Simulation summary

Task: estimate the DFT (LDA) result for a (100) film of Zn2In3 (thickness ≈ 11 Å, Mg substituted for the outermost In).
Answer: DOS within ~0.2 eV of EF 0.432 states/eV per atom

Q: What does MVS give for monoclinic In3GaTeSe3 [Pm, No. 6]?
A: The hole effective mass (harmonic mean over directions) is 0.361 m0.

Q: What does DFT (r2SCAN) give for the (010) surface of monoclinic SrCa5S6 [C2/m, No. 12] (film 6.0 angstroms in thickness)?
A: The valence band maximum below the vacuum level is 4.22 eV.

Q: What does rVV10 give for a neutral Nb-on-Ru antisite (8-fold site) in Nb2Ru3Al [P4/mmm] (24-atom cell)?
A: The DOS within ~0.4 eV of EF is 0.556 states/eV per atom.

Q: What does DFT (LDA) give for a neutral Y-on-Sc antisite in YScPd2 [Fm-3m] (32-atom cell, from the pure elements)?
A: The defect formation enthalpy ΔHf is 0.02 eV.

Q: What does r2SCAN+D3(BJ) give for a sheet of Zr2NbSe6 [C2/m] (1 layer) (remark: doubtful)?
A: The E_vac − EF is 5.23 eV.

Task: estimate the r2SCAN+rVV10 result for the (11-20) surface of rhombohedral Sc4PtNi3 [R-3m, No. 166] (film 4.5 angstroms in thickness) (remark: doubtful).
Answer: DOS within ~0.2 eV of EF 0.807 states/eV per atom

Q: What does r2SCAN+rVV10 give for a neutral selenium antisite on the tellurium site (SeTe) (site 3 of 6) in monoclinic Mo4SSeTe6 [Cm, No. 8] (simulation box of 24 atoms)?
A: The average displacement of first-nearest-neighbor atoms away from the defect site is -0.040 angstrom and the maximum host-atom displacement is 0.042 angstrom.